DFT results

Task: estimate the ωB97M-V/C-PCM//B3LYP-D4 result for water-induced Si–N bond scission in aqueous Si(OH)3-N(CH3)2 (a molecular model of SiCN) (neat H₂O, 3 added explicit H₂O, associative route other than the lowest-lying one located) (remark: this method missed its lab check; ωB97M-V's Si-N barriers are far below those from measured etch rates).
Answer: ΔG‡(25 °C, largest rise from reactants or any earlier minimum) 49.5 kJ mol⁻¹

Q: What does harmonic transition-state theory on optB88-vdW//rev-vdW-DF2 give for splitting of chemisorbed CCN into adsorbed C2 and a nitrogen adatom on Si-terminated MoSi2(112) with the tetragonal structure (remark: the same calculation in rev-vdW-DF2 missed its lab check on barriers; a much lower path may exist)?
A: The log10 of the forward rate coefficient in s⁻¹ at 200 °C is -4.9, the log10 of the forward rate coefficient in s⁻¹ at 300 °C is -1.8 and the log10 of the forward rate coefficient in s⁻¹ at 400 °C is 0.4.

Task: estimate the PBEsol ΔSCF on r2SCAN+rVV10 geometries result for a surface Ru atom (bonded to 6 Al and 4 Ru, and to I of the adsorbate; 0.1 Å above the adsorbate-free surface's top heavy atom; one of 2 alike) beside intact adsorbed HI on pristine RuAl(110) (adsorption density 1.00 nm⁻²) (remark: its lab check passed, but had no case like this; at best metastable, as a reacted form is lower).
Answer: Ru 3d5/2 core-level shift with respect to the substrate line -0.02 eV

Q: What does ωB97M-V//ωB97X-D3(BJ) give for the gas-phase dissociative ionization e⁻ + SiHMeCl → SiMeCl + H⁺ + 2 e⁻ (remark: not checked against measurements)?
A: The reaction threshold energy from thermochemistry at 0 K is 15.74 eV.

Q: What does binary-encounter-Bethe (BEB) theory on Hartree-Fock orbitals with an ωB97M-V threshold give for gaseous SnMe2(NMe2) (name: (dimethylamido)dimethyltin) (remark: not checked against measurements)?
A: The maximum total EI cross section is 18.0 Å² and the incident electron energy at maximum ionization cross section is 70 eV.

Q: What does r2SCAN+rVV10 give for a 4H-SiC(0001) slab with each top Si singly terminated by OH, after one-for-one replacement of OH with F to a coverage of 12.2 F/nm² (cell area 0.98 nm²) (remark: a rebuilt layer, which a real surface needn't reach; on the hexagonally stacked one of this polytype's two terraces; the starting surface has a lower form)?
A: The mean net atomic charge (Bader) of added F with 1 Si neighbours is -0.86 e and the ⟨d(F–Si)⟩ for added F bonded to 1 Si is 1.581 angstrom.

Task: estimate the ωB97X-D3(BJ) result for gaseous FeCpCl(CO)⁻ (quartet, anion of: carbonylchloro(cyclopentadienyl)iron) (remark: a ground state's spin is unsure).
Answer: shortest distance from the central iron atom to a ligand carbon atom 1.814 angstrom, center-to-ligand d_max(Fe–C) 2.568 angstrom, Fe–Cl interatomic distance 2.376 angstrom, angle between the Fe–C and Fe–Cl bonds 105 deg, C–Fe–Cp(centroid) 129 deg and Cl–Fe–Cp(centroid) 125 deg

Task: estimate the CCSD(T)//ωB97X-D3(BJ) result for the gas-phase silylation Ti(CH3)Cl3 + Si2H6 → Ti(SiH3)Cl3 + SiH3CH3 (remark: not checked against measurements).
Answer: H(products) − H(reactants) at 298 K 2.3 kJ mol⁻¹

Q: What does rev-vdW-DF2 on r2SCAN+rVV10 geometries give for the reaction Si-C + NH3 → Si-NH2 + H-C of one molecule with one Si-C bond in hydrogenated amorphous silicon carbide (SiC:H) with 42% H (modelled as Si40C44H60) (at one 1.88 Å bond picked as typical, with the attacked Si bonded to 4 C, and the leaving C to 2 H and 2 Si at angles of 107°, 108° and 111° to the bond) (remark: barely checked against measurements; the glass is a bond-switching model; probably about 0.2 eV too low, to judge by coupled cluster on molecules)?
A: The transition state energy E_TS (referenced to the free gas and pristine glass) is 3.42 eV and the barrier height from the molecule's lowest-energy configuration adjacent to the bond is 3.73 eV.

Q: What does transition-state theory on RPBE//r2SCAN+rVV10 give for the etch step (*Si)2SiCl2 + HCl(g) → (*Si)SiCl3 + *SiH (HCl breaking the Si-Si back bond; once the site has reacted with 1 HCl) on Si(100)-(2×1), with one H on each dimer atom (1.18 nm² cell) (remark: r2SCAN+rVV10 missed its lab check on barriers; a higher saddle may lie on the way; a lower path may exist; other bonds change too)?
A: The log10 of the rate of passing over the activation barrier in s⁻¹ per available site, gas reactant at 1 Torr, 25 °C is -34.1, the log10 of the rate of passing over the activation barrier in s⁻¹ per available site, gas reactant at 1 Torr, 250 °C is -18.1 and the log10 of the rate of passing over the activation barrier in s⁻¹ per available site, gas reactant at 1 Torr, 600 °C is -9.5.

Q: What does ωB97X-D3(BJ) give for the TS for the homogeneous vapor-phase exchange of ligands that converts SiHCl3 and AlI3 into SiHCl2I and AlClI2 (on the singlet potential energy surface)?
A: The length of the developing aluminum–chlorine bond is 2.27 angstrom and the BO_Mayer(Al–Cl) of the forming bond is 0.68.

Q: What does optB88-vdW//rev-vdW-DF2 give for the reaction Co(tmeda)* → Co(CH3N(CH3)CH2CHN(CH3)CH3)* + H* on Al/Co-terminated CoAl(110) (tmeda: tetramethylethylenediamine) (remark: this method puts whole depositions too far uphill)?
A: The reaction energy for separately adsorbed reactants and products is 0.22 eV.